* Ba2Sr3Mg2 [Cmmm]: r²SCAN states at the Fermi level per eV per atom of its element (Ba 5d) 0.79, states at the Fermi level per eV per atom of its element (Sr 4d) 0.70
* orthorhombic CoPd [Cmmm]: r²SCAN + SOC orbital moments (spins along b, Pd) 0.035 μB, orbital moments (spins along a, Pd) 0.033 μB
* tetragonal Pd2PtSb [P4/mmm]: r²SCAN field gradient Vzz (Pt) -20.4 ×10²¹ V/m², field gradient's asymmetry (Pt) 0.00
* orthorhombic CuCrZrS4 [Imma]: r²SCAN + SOC magnetic anisotropy energy 0.027 meV per magnetic atom
* monoclinic dibarium trisilicate (Ba2Si3O8) [P21/c], missing O atom (VO), Wyckoff position 4e at (0.23, 0.23, 0.48): DD-RSH-CAM (remark: further charges may be stable) transition level above valence band (+2/0) 5.01 eV, transition level below conduction band (+2/0) 3.75 eV
* KSnO(PO4) [Pna21], Al on Sn's site, site 4a at 0.25 0.75 0.8, in the growth that favours it most: r²SCAN with HSE06 band edges formation energy with Fermi level at valence band top (charge 0) 1.93 eV
* orthorhombic Fe5CuAl6 [Cmmm]: r²SCAN + SOC magnetic anisotropy constant 0.037 MJ/m³, magnetic anisotropy energy 0.0070 meV per magnetic atom, magnetic anisotropy field 0.40 T, magnetic hardness parameter 0.92, bound on the energy product 11 kJ/m³
* rhombohedral BiMgF6 [R-3]: r²SCAN magnetic moment 0.0 μB/atom
* AgHg2InS4 [I-42m]: r²SCAN+rVV10 field gradient Vzz (Hg) -0.32 ×10²¹ V/m², field gradient's asymmetry (Hg) 0.00, quadrupole coupling size (Hg) 3.01 MHz, highest NQR line (Hg) 1.50 MHz
* tetragonal Mg3Au2 [I4/mmm]: r²SCAN field gradient Vzz (Au) -5.96 ×10²¹ V/m², field gradient's asymmetry (Au) 0.00, quadrupole coupling size (Au) 78.9 MHz, highest NQR line (Au) 39.4 MHz
* triclinic LiCrV(PO4)2F2 [P1]: r²SCAN+U shifted to the HSE06 gap onset of direct absorption at 10 per μm 3.03 eV
* hexagonal YMn6Ge6 [P6/mmm]: r²SCAN + SOC orbital moments (spins along c, Mn) 0.022 μB, orbital moments (spins along a, Mn) 0.018 μB
* orthorhombic Zr2FeSi2 [Immm]: r²SCAN Curie Weiss temperature -50 K
* trigonal WMoSe2S2 [P-3m1]: r²SCAN+rVV10 shifted to the HSE06 gap direct absorption at 589 nm 8.5 per μm, efficiency of an ideal solar cell 0.5 μm thick by direct absorption 13.7 %
* CrNiIr2 [I4/mmm]: r²SCAN + SOC magnetic anisotropy constant -2.69 MJ/m³, magnetic anisotropy energy -0.44 meV per magnetic atom
* monoclinic BaSr(CO3)2 [C2/c], for T = 300 K: r²SCAN lattice thermal conductivity within one 100 nm grain (a) 1.3 W/(m K), lattice thermal conductivity within one 100 nm grain (b) 1.3 W/(m K), lattice thermal conductivity within one 100 nm grain (c) 1.2 W/(m K)
* I41md NbAs(001) on P63/m Nb3S4(11-20): r²SCAN+rVV10 (remark: the work of separation and contact potential missed their lab checks) work of separation 0.72 J/m², contact potential -0.29 eV
* 1L-WSe2–a-AlO0.33N0.78 interface: r²SCAN (remark: a learned potential made the glass; this method failed its lab check) insulator density 3.034 g/cm³, insulator's optical permittivity 3.930
* CeAuCd [P-62m]: r²SCAN colour CIELAB (a*) 4, colour CIELAB (C*) 4
* tetragonal Ti5VPt2 [P-4m2]: r²SCAN field gradient Vzz (Pt) 4.00 ×10²¹ V/m², field gradient's asymmetry (Pt) 0.03
* tetragonal SrIr2SiAs [I4mm]: r²SCAN quadrupole coupling size (Ir) 117 MHz, highest NQR line (Ir) 58.7 MHz
* orthorhombic Ga3PSe3 [Pmn21]: r²SCAN rms displacement along one axis at 0 K (Ga) 0.044 Å, rms displacement along one axis at 0 K (P) 0.047 Å, rms displacement along one axis at 0 K (Se) 0.044 Å
* orthorhombic Mo2FePt [Pmmm]: r²SCAN + SOC orbital moments (spins along b, Fe) 0.036 μB
* trigonal SrGeTeO6 [P312], O self-interstitial (O_i): r²SCAN with HSE06 band edges transition level above valence band (0/-2) 4.17 eV, transition level below conduction band (0/-2) 0.96 eV